brownmillerite In2Sr2O5 (space group Ima2) was studied in DFT-PBEsol, where its calculated largest spacing between adjacent energy levels near the Fermi level equals 0.978 eV and its calculated HOMO-LUMO gap equals 0.978 eV.
Within DFT-PBEsol, Ti2ZrPb3O9 (space group Pmm2) is found to have a calculated largest spacing between adjacent energy levels near the Fermi level of 2.024 eV and a calculated HOMO-LUMO gap of 2.024 eV.
A neutral Hf antisite on the Ti site (HfTi) (site 1 of 2) in Ti2ZrHfO8 (space group P2) (36-atom supercell) was studied in HSE06+D3(BJ)-ATM, where its calculated largest spacing between adjacent energy levels near the Fermi level equals 4.508 eV and its calculated HOMO-LUMO gap equals 4.508 eV.
Within PBE+D3(BJ), InAlO3 (space group R3c) is found to have a calculated largest spacing between adjacent energy levels near the Fermi level of 2.252 eV and a calculated HOMO-LUMO gap of 2.252 eV.
Within r²SCAN+D3(BJ), Bi5SbSeTe8 (space group P1) is found to have a calculated largest spacing between adjacent energy levels near the Fermi level of 0.381 eV and a calculated HOMO-LUMO gap of 0.381 eV.
Within HSE06+D3(BJ)-ATM, ZnMgGe4O10 (space group Amm2) is found to have a calculated largest spacing between adjacent energy levels near the Fermi level of 3.841 eV and a calculated HOMO-LUMO gap of 3.841 eV.
Within DFT-PBEsol, a neutral O vacancy (site 1 of 4) in LaYH2O4 (space group Pm) (32-atom cell) is found to have a calculated largest spacing between adjacent energy levels near the Fermi level of 2.931 eV and a calculated HOMO-LUMO gap of 0.796 eV.
Within DFT-PBE, a neutral Ga vacancy (VGa) in CuAu-ordered AlGaAs2 (32-atom supercell) (remark: doubtful: the moment doesn't fit the electron count, so bands are partly filled on this k-mesh) is found to have a calculated largest spacing between adjacent energy levels near the Fermi level of 0.649 eV and a calculated HOMO-LUMO gap of 0.000 eV.